Computed values

corundum (aluminum oxide), O vacancy (VO), charge +2, atom: O with 4 Al at 1.87 to 1.97 Å, 2.4 Å from the defect by PBEsol ΔSCF on r2SCAN geometries (remark: such values missed their lab check) => O 1s binding energy shift with respect to the pristine bulk 1.00 eV
dehydrated amorphous SiO2 surface exposing strained silicon atoms and bearing 1.4 free OH groups per square nanometer, O atom (bonded to C, and to Si of the surface) of intact adsorbed EtCOOH, at a coverage of 0.69/nm² by PBEsol ΔSCF on r2SCAN+rVV10 geometries (remark: not checked against measurements; one small patch, and a learned potential made the glass; the surface is metastable, as it has a lower form; at best metastable, as a reacted form is lower) => core-level O 1s binding-energy shift (relative to O bonded to C in gaseous EtCOOH) 1.58 eV
Hf0.5Zr0.5O2 (orthorhombic) between TiN(111) contacts, O atom (bonded to 2 Hf at 1.99 to 2.10 Å and 1 Zr at 2.13 Å; 3.6 Å into the orthorhombic Hf0.5Zr0.5O2 from the electrode's outer plane that the polarization points away from) in a stack by r2SCAN ΔSCF (remark: atoms' shifts narrowly missed their lab check; one small model of the interface; the stack's own moments are left out; the shift's zero is unsure by a few tenths of an eV) => O 1s XPS chemical shift referenced to the mean line of atoms 3 to 5.5 Å from the metal in orthorhombic Hf0.5Zr0.5O2 -0.06 eV
amorphous InGaZnO4 cooled from the melt at 3 K/ps, O atom (neighbours Ga at 1.84 Å (which has 4 O), Ga at 1.91 Å (5 O), Zn at 2.09 Å (4 O), In at 2.65 Å (6 O); 2.54 Å from the defect) at interstitial H (charge -1; as H on metal; nearest metals Zn at 1.8 Å, Zn at 2.0 Å, Ga at 2.0 Å, Ga at 2.8 Å and Zn at 3.1 Å) by LAK ΔSCF on r2SCAN geometries (remark: not checked against measurements; a learned potential made the glass; usually not the lowest form at this charge; without the cell's charged background, about 0.2 eV higher per unit of positive charge) => core-electron binding energy shift ΔCEBE of O 1s from the O mean in the defect-free film -0.53 eV